Computed values

## ordered Ta0.5Nb0.5Te2 (space group P-6m2), +1% equibiaxial strain in (0001)
optB88-vdW results
electronic DOS in a window of about ±0.2 eV centered on the Fermi energy: 0.989 states/eV per atom

## TaNbO5 (space group Pmn2_1), -1.5% equibiaxial strain in (001)
DFT-LDA results
electron effective mass m*: 0.46 m_0

## GaAlP2 (space group R3m), +1.2% biaxial strain in the (0001) plane
DFT (PBEsol) results
remark: without LO-TO splitting
ω_max(Γ): 426 cm-1

## tripotassium antimonide (K3Sb) (space group P6_3/mmc), at p = 2 GPa
DFT (PBE) results
remark: doubtful
harmonic mean of the directional hole effective masses: 1.450 m_0

## Sr2ZrHfO6 (space group Pmm2)
SevenNet-l3i5 (machine-learned potential) results
bulk modulus B_0: 144 GPa

## GeSnO3 (space group Amm2)
PBE0@PBE results
calculated bandgap: 2.71 eV

## ordered CdSe0.5S0.5, two-dimensional crystal
DFT-LDA results
calculated minimum direct band gap: 1.479 eV

## wurtzite indium(III) nitride (space group P6_3mc), (0001)-plane biaxial strain: +1.5%, cell clamped out of plane
PBE+D3 results
energy relative to the unstrained structure: 6.467 meV/atom
mean in-plane normal stress in the tension-positive convention: 4.167 GPa